Calculated properties

crystal, space group, method, remark, mixing energy relative to Cu2CdSiTe4 and Ag2CdSiTe4 in the I-42m structure [meV per atom]
CuAg3Cd2Si2Te8, C2, HSE06, -, 3.730
Cu3AgCd2Si2Te8, C2, WC, doubtful: it includes the strain energy of another functional's geometry, 2.335